Crystal & Case & Method & Remark & Photon energy at which the O K-edge absorption cross section first reaches 0.25 Mb [eV] & O K-edge XAS centroid (528–548 eV) [eV] & Energy of the 1st of 3 peaks in the oxygen K-edge X-ray absorption spectrum [eV] & Position of the 2nd of 3 oxygen K-edge absorption peaks [eV] & Position of the 3rd of 3 oxygen K-edge X-ray absorption peaks [eV] \\
\hline
amorphous-phase InGaZnO4 & O atom (neighbours Ga at 1.83 Å (which has 4 O), Zn at 2.07 Å (5 O), In at 2.25 Å (6 O)), defect-free, quenched sample 5, 1 eV broadening, energy scale calibrated to ZnO's measured peak & LAK with a full core hole on r2SCAN geometries & such values missed their lab check; a learned potential made the glass & 531.60 & 538.01 & 533.4 & 540.3 & 546.4 \\